Formula, Space group, Case, Functional, Strong-absorption onset (α = 10 μm⁻¹) [eV], R(589 nm) [%], RI at 589 nm, Extinction coefficient at 589 nm, RI at 193 nm, Extinction coefficient at 193 nm
GaCrCo2O6, R3, +1.6% biaxial strain parallel to (0001), HSE03, 2.713, 31.76, 3.582, 0.000, 2.376, 1.379
Al6TeSe2S3, P3m1, -, HSE06+D3, 3.421, 19.30, 2.567, 0.000, 2.427, 2.170